With DFT-LDA, we obtain for the (010) surface of AgAuS2 in C2/m (3.6 Å film) (remark: doubtful: it includes the strain energy of another functional's geometry) a surface energy γ of 0.7 J/m^2.
Calculations on a Cs3AuGe4(1 0 0) slab in Pmmn (slab thickness = 10.7 Å) with r2SCAN+D3(BJ) yield a valence band maximum below the vacuum level of 2.5 eV.
Calculations on the (111) surface of WMo in Fd-3m (10.9 Å film) with DFT (PBEsol) yield a DOS near E_F (about ±0.2 eV) of 0.463 states/eV per atom.
With BEEF-vdW, we obtain for a Sc3AgIn2(10-10) slab in P-3m1 (slab thickness = 8.5 Å) an electron work function of 3.8 eV.
Calculations on VFe2Sn2Pb in Cmmm with PET-OMat-S (machine-learned potential) yield a speed of sound (shear waves, polycrystal) of 2.632 km/s and a Debye temperature from elastic constants of 323.9 K.
With DFT (PBEsol), we obtain for substitutional Cd on the Li site in LiThNSe in R-3m (1 out of 8) (remark: doubtful) a total magnetization of the cell of 0.328 μ_B and a maximum local spin moment of 0.022 μ_B.
With HSEsol, we obtain for Y4InS3 in I4/mmm a C33 of 213.6 GPa, a C44 of 34.86 GPa, a Poisson's ratio (Voigt–Reuss–Hill average) of 0.243, a longitudinal sound speed in the polycrystalline material of 5.449 km/s, a speed of sound (shear waves, polycrystal) of 3.173 km/s and a Debye temperature from elastic constants of 370.5 K.
With r2SCAN meta-GGA, we obtain for a ZrNiGe(1 0 0) slab in Pnma (slab thickness = 13.0 Å) a DOS near E_F (about ±0.2 eV) of 0.463 states/eV per atom.
Calculations on FrK2F3 in P-3m1 with DFT (PBEsol) yield an ε_s of 8.
Calculations on La substituting for Zr in ZrW2O8 in Pmn21 (1 in 4) with HLE16 yield a total magnetization of the cell of 1.002 μ_B and a maximum local spin moment of 0.275 μ_B.
With HSE06 hybrid DFT, we obtain for substitutional Co on the Mg site (4-fold site) in Mg2SiO4 in Cmc21 (1 out of 12) (remark: doubtful: a label or description may not fit the structure that was computed) an average bond length at the dopant site (4 nearest neighbors) of 2.053 Å.
Calculations on La3Ru2 in R-3c with r2SCAN+SOC yield a DOS near E_F (about ±0.4 eV) of 0.601 states/eV per atom.
With HSE12, we obtain for substitutional Se on the N site (site 4 of 4) in ordered Hf0.125Zr0.875N in C2/m (1 out of 24) a DOS near E_F (about ±0.4 eV) of 0.271 states/eV per atom.
Calculations on CoIrSb2O8 in P-1 with PET-OMat-S (machine-learned potential) yield a Hill shear modulus of 70.75 GPa, a VRH-averaged elastic modulus E of 169.2 GPa, a highest Γ-point phonon frequency of the simulation cell of 762.9 cm⁻¹, a Poisson's ratio (Voigt–Reuss–Hill average) of 0.196, a longitudinal sound speed in the polycrystalline material of 5.056 km/s and a speed of sound (shear waves, polycrystal) of 3.109 km/s.
With DFT (PBEsol), we obtain for Ca4GeTeSe4 in I4/m an effective mass of electrons of 0.14 m₀.
With SCAN, we obtain for a neutral vacant Ga site in GaAlNP in P3m1 (36-atom supercell, referenced to the pure elements) (remark: doubtful: it includes the strain energy of another functional's geometry) a defect formation enthalpy ΔH_f of 3.6 eV.